DFT results

Task: estimate the r2SCAN+rVV10 result for the etch step (*Si)2SiI2 + I(g) → (*Si)SiI3 + *Si• (I• breaking the Si-Si back bond; once the site has reacted with 1 HI) on mono-H-terminated Si(100)-(2×1) (one H bonded to each dimer atom) (surface area of 1.18 nm² per cell) (remark: a structure isn't fully relaxed; its electronic state is in doubt; without the halogen atom's spin-orbit coupling).
Answer: zero-point correction to the transition-state energy (relative to the separated reactants) -0.01 eV

Task: estimate the r2SCAN+rVV10 result for the reaction Si-O + H2S → Si-SH + H-O of one molecule with one Si-O bond in non-crystalline SiOCN with 11 atom % H (represented by Si$_{40}$O$_{40}$N$_{18}$C$_{10}$H$_{14}$) (for one 1.66 Å bond taken as typical, with O (2-fold coordinated by Si, bond angle 120°) displaced from the attacked Si (coordinated to 2 O, 1 N and 1 C)) (remark: the glass is a bond-switching model; rough, as the saddle's unstable mode wasn't resolved; the attacked bond doesn't fully break).
Answer: zero-point correction to the transition-state energy (relative to the free gas and the empty glass) 0.09 eV

Task: estimate the r2SCAN+rVV10 result for the reaction Ge-Se + H2O → Ge-OH + H-Se of one molecule with one Ge-Se bond in amorphous GeSe (at one 2.52 Å bond picked for a low transition state, with the attacked Ge bonded to 3 Se, and the leaving Se to 2 Ge at an angle of 89° to the bond) (remark: a learned potential made the glass; the attacked bond doesn't fully break; a higher saddle may lie on the way).
Answer: zero-point correction to the transition-state energy (relative to the free gas and the empty glass) -0.06 eV

Q: What does r2SCAN+rVV10 give for the reaction Zr-O + NH3 → Zr-NH2 + H-O of one molecule with one Zr-O bond in glassy ZrSiO$_{4}$ (one representative bond of length 2.19 Å between the attacked Zr (bound to 7 O) and the departing O (bound to 1 Si and 2 Zr, at 102° and 105° to the bond)) (remark: a learned potential made the glass; other bonds change too; leaves out any barrier to the bond's final parting; includes a lasting rearrangement of the glass)?
A: The zero-point correction to the transition-state energy (relative to the free gas and the empty glass) is 0.02 eV.

Task: estimate the r2SCAN+rVV10 result for the reaction Ge-S + HCl → Ge-Cl + H-S of one molecule with one Ge-S bond in amorphous GeS2 (at one 2.27 Å bond picked as typical, with the attacked Ge bonded to 4 S, and the leaving S to 2 Ge at an angle of 82° to the bond) (remark: a learned potential made the glass; a higher saddle may lie on the way).
Answer: zero-point correction to the transition-state energy (relative to the free gas and the empty glass) 0.04 eV

Task: estimate the r2SCAN+rVV10 result for the reaction Y-O + NH3 → Y-NH2 + H-O of one molecule with one Y-O bond in glassy Y$_{2}$O$_{3}$ (for one 2.16 Å Y–O linkage taken as typical, its attacked Y having 6 bonds to O and its outgoing O bridging 4 Y at 87°, 100° and 105° to the linkage) (remark: a learned potential made the glass; other bonds change too; the attacked bond doesn't fully break; includes a lasting rearrangement of the glass).
Answer: zero-point correction to the transition-state energy (relative to the free gas and the empty glass) 0.01 eV

Task: estimate the r2SCAN+rVV10 result for the reaction Ge-Se + HF → Ge-F + H-Se of one molecule with one Ge-Se bond in glassy GeSe$_{2}$ (at a typical Ge–Se–Ge linkage of 98°, breaking bond 2.37 Å, target Ge bonded to 4 Se, leaving Se to 2 Ge) (remark: a learned potential made the glass; the highest of 2 saddles).
Answer: zero-point correction to the transition-state energy (relative to the free gas and the empty glass) -0.06 eV

Task: estimate the r2SCAN+rVV10 result for the reaction Sn-O + H2 → Sn-H + H-O of one molecule with one Sn-O bond in glassy ZnSnO$_{3}$ (for a representative 2 Å bond between the Sn under attack (bound to 5 O) and the leaving-group O (bound to 2 Sn and 1 Zn, at 126° and 132° to the bond)) (remark: a learned potential made the glass; reducing the cations instead may be far more favourable; the attacked bond doesn't fully break).
Answer: zero-point correction to the transition-state energy (relative to the free gas and the empty glass) 0.08 eV and zero-point correction to the reaction energy (from the free gas and the empty glass) 0.23 eV

Task: estimate the r2SCAN+rVV10 result for the reaction As-Se + NH3 → As-NH2 + H-Se of one molecule with one As-Se bond in glassy As$_{2}$Se$_{3}$ (at a typical As–Se–As linkage of 94°, breaking bond 2.41 Å, target As bonded to 3 Se, leaving Se to 2 As) (remark: a learned potential made the glass; a higher saddle may lie on the way).
Answer: zero-point correction to the transition-state energy (relative to the free gas and the empty glass) -0.05 eV

Task: estimate the r2SCAN+rVV10 result for the reaction Sr-O + H2 → Sr-H + H-O of one molecule with one Sr-O bond in glassy SrTiO$_{3}$ (one Sr–O bond (2.54 Å, chosen for a low saddle-point energy), Sr under attack 7-fold coordinated by O, leaving O shared by 1 Ti and 3 Sr at 100°, 104° and 146° to the bond) (remark: a learned potential made the glass; other bonds change too; reducing the cations instead may be far more favourable; the attacked bond doesn't fully break).
Answer: zero-point correction to the transition-state energy (relative to the free gas and the empty glass) 0.08 eV and zero-point correction to the reaction energy (from the free gas and the empty glass) 0.16 eV